First-principles data

compound & symmetry & case & theory & remark & surface energy [J/m2] \\
\hline
Ga3N2P & Imm2 & (100) surface, 5.1 Å film & r²SCAN & - & 1.26 \\
SrMg2Sn2 & P4/nmm & (100) surface, 7.1 Å film & r²SCAN+rVV10 & - & 0.74 \\
(111) cubic Ga3 Y1 surface & No. 221 & d$_{slab}$ = 12.2 Å & WC & doubtful: it includes the strain energy of another functional's geometry & 1.02 \\
(010) orthorhombic ordered Sn$_{0.75}$Ge$_{0.25}$O$_2$ surface & No. 71 & d$_{slab}$ = 9.9 Å & GGA-PBEsol & - & 1.15 \\
(110) orthorhombic B1 Ni1 surface & No. 62 & d$_{slab}$ = 7.8 Å & r²SCAN & - & 2.11 \\
CuIrS2 & P2/m & (100) surface, 11.8 Å film & GGA-PBEsol & - & 0.92 \\
(001) cubic K3 S4 W1 surface & No. 217 & d$_{slab}$ = 15.2 Å & MACE-MPA-0 (machine-learned potential) & - & 0.21 \\
(11$\bar{2}$0) rhombohedral Cd2 In2 O5 surface & No. 160 & d$_{slab}$ = 5.3 Å & HSE & - & 0.91 \\
(11$\bar{2}$0) hexagonal C1 Nb2 Si1 surface & No. 194 & d$_{slab}$ = 8.0 Å & r²SCAN+D3(BJ)+SOC & doubtful: it includes the strain energy of another functional's geometry & 2.91 \\
(100) tetragonal Ga1 Se1 Zr1 surface & No. 129 & d$_{slab}$ = 3.7 Å & HISS & doubtful: it includes the strain energy of another functional's geometry & 0.85 \\
(001) orthorhombic Ge2 Zn2 Zr1 surface & No. 63 & d$_{slab}$ = 3.8 Å & r²SCAN & - & 1.17 \\
Na4TlI5 & Immm & (010) surface, 13.2 Å film & HSE & - & 0.07 \\
(10$\bar{1}$1) rhombohedral Au3 Ba2 surface & No. 166 & d$_{slab}$ = 12.2 Å & HSE & doubtful: it includes the strain energy of another functional's geometry & 0.60 \\
(11$\bar{2}$0) hexagonal Al2 Ca1 Pd4 Y1 surface & No. 187 & d$_{slab}$ = 8.6 Å & HSE & doubtful: it includes the strain energy of another functional's geometry & 1.23 \\
(11$\bar{2}$0) rhombohedral C4 Mo1 Ta1 Zr2 surface & No. 160 & d$_{slab}$ = 4.8 Å & r²SCAN+SOC & doubtful: it includes the strain energy of another functional's geometry & 3.22 \\
(110) tetragonal Cd1 Sn4 Te5 surface & No. 139 & d$_{slab}$ = 9.4 Å & GGA-PBEsol & - & 0.27 \\
(11$\bar{2}$0) rhombohedral Ca1 Ga2 Ru1 surface & No. 166 & d$_{slab}$ = 10.5 Å & PET-MAD-S 1.6 (machine-learned potential) & - & 1.36 \\
(10$\bar{1}$0) hexagonal Na1 P1 Rb2 surface & No. 194 & d$_{slab}$ = 18.2 Å & PET-OMAD-S (machine-learned potential) & - & 0.40 \\
(11$\bar{2}$0) rhombohedral Al1 Au2 Ca1 surface & No. 166 & d$_{slab}$ = 6.7 Å & GGA-PBEsol & - & 0.98 \\
(100) tetragonal Co6 Pd1 surface & No. 139 & d$_{slab}$ = 5.1 Å & GGA-PBEsol & doubtful: the cells may differ in a second way, such as a distortion that only some of them made, so their differences needn't come from the stated change & 2.61 \\
Ni4AgS8 & F-43m & (001) surface, 4.8 Å film & PET-OMat-S (machine-learned potential) & - & 0.25 \\
LaRhGe2 & Cmcm & (001) surface, 6.5 Å film & PET-MAD-S 1.6 (machine-learned potential) & - & 1.10 \\
(010) monoclinic Ca1 Hf1 La2 O6 surface & No. 14 & d$_{slab}$ = 11.9 Å & GGA-PBEsol & - & 1.04 \\
(110) cubic Ag2 Cu1 Mg1 surface & No. 225 & d$_{slab}$ = 11.1 Å & SOGGA & doubtful: it includes the strain energy of another functional's geometry & 1.20 \\